## Rb$_2$Mn$_2$HF$_5$ (space group Cm)
r²SCAN+U results
volume: 15.0 Å³/atom